formula	case	theory	remark	quadrupole coupling constant C_Q(²⁷Al) [MHz]	Voronoi atomic spin population ρ [electrons]
w-AlN	silicon–nitrogen complex (Si_Al–N_i), charge -1, spin 1/2, about C1 symmetry, nucleus: Al with 5 N at 1.92 to 2.08 Å, 2.94 Å from the atom with the most spin	r2SCAN on HSE06 geometries	this charge is never the stable one	-2.07	0.011
corundum (Al2O3)	carbon–calcium complex (C_Al–Ca_Al), charge +1, spin 1/2, about C1 symmetry, nucleus: Al with 6 O at 1.83 to 1.97 Å, 1.83 Å from the atom with the most spin	DD-PBE0 on HSE06 geometries	a lower, rearranged state exists	-5.74	-0.008